Computed values

Q: What does RPBE ΔSCF on r2SCAN+rVV10 geometries give for a C atom (bonded to H, 2 C and Ru; one of 9 alike) of intact adsorbed RuCp2 on (2×2)-O_fcc/Ir(111) at θ_O = 0.25 (adsorbate coverage of 0.98 per nm²) (remark: not checked against measurements; partly dissociated, with a bond stretched by over 18%; the hole is probably overscreened in this small cell)?
A: The C 1s core-level shift (CLS) referenced to C with one H, 2 C and one Ru as neighbors in the free ruthenocene molecule, with the adsorbate-free substrate's work function added is 0.66 eV.

Q: What does PBEsol ΔSCF on r2SCAN+rVV10 geometries give for a C atom (in CH3Al; bonded to 3 H and Al) of reacted AlHMe2 (split into CH3Al (on O), H (on Al) and CH3 (on Al)) on clean α-Al₂O₃(0001) surface (adsorbate coverage of 0.73 per nm²) (remark: not checked against measurements; other products may be lower)?
A: The core-level C 1s binding-energy shift (relative to C bonded to 3 H and Al in gaseous AlHMe2) is -1.52 eV.

Task: estimate the PBEsol ΔSCF on r2SCAN+rVV10 geometries result for a C atom (in C5H15N2Si; bonded to 3 H and Si) of the adsorbed product of the step O-H* + SiMe2(NMe2)2 → O-SiMe(NMe2)2* + CH4 on SiO₂ (amorphous, 4.1 surface OH per nm²) (adsorbate coverage of 0.69 per nm²) (remark: not checked against measurements; one small patch, and a learned potential made the glass; the surface is metastable, as it has a lower form; the product may have lower forms).
Answer: carbon 1s core-level shift (CLS) vs. the C atom with 3 H and one Si as nearest neighbours in the free SiMe2(NMe2)2 molecule 0.42 eV

Task: estimate the RPBE ΔSCF on r2SCAN+rVV10 geometries result for a C atom (bonded to 3 H and C; C-C 1.52 Å) of intact adsorbed acetylacetone (enol) on pristine CoSi₂(111) terminated by a complete Si–Co–Si triple layer (adsorbate coverage of 0.91 per nm²) (remark: not checked against measurements).
Answer: core-level C 1s binding-energy shift (relative to C bonded to 3 H and C in gaseous Hacac, 1.50 Å from its heavy neighbour, after adding the adsorbate-free surface's work function) -1.43 eV